When the ligand transfer F* + AlCl(CH3)2 → Cl* + AlF(CH3)2, which hands Cl to a top Al atom (originally bonded to 3 O and 3 F; already with 1 Cl in place of as many F) on fluorinated α-Al2O3(0001), with 15.3 F per nm² (1.37 nm² cell) is calculated with r²SCAN+rVV10 (remark: not checked against measurements; a surface atom is also pulled from its site; the product has a lower form), the reaction energy from the separated reactants to the separated products is 2.17 eV and the energy of the desorbed gaseous product relative to its adsorbed state is 1.63 eV.
When the aqueous-phase hydrolysis of the Si-N linkage by H3O⁺ in the Si(OH)3-N(CH3)2 cluster representing SiCN (3 further explicit waters, etchant at 1 mol/L, associative path) is calculated with ωB97M-V/SMD//B3LYP-D4 (remark: this method missed its lab check), the G_rel of the reactant complex (RC) at 25 °C, with the infinitely separated reactants set to zero is -26.3 kJ mol⁻¹, the Gibbs free energy of the first transition state (Si-O bond formation) relative to the separated reactants at 25 °C is -16.3 kJ mol⁻¹, the free energy ΔG of the reaction intermediate referenced to infinitely separated reactants (adduct, 25 °C) is -22.7 kJ mol⁻¹, the ΔG‡ of TS2 (Si–N scission with 4 H transfers, 25 °C) measured from the separated reactants is 4.4 kJ mol⁻¹ and the Gibbs free energy of the product complex relative to the separated reactants at 25 °C is -96.0 kJ mol⁻¹.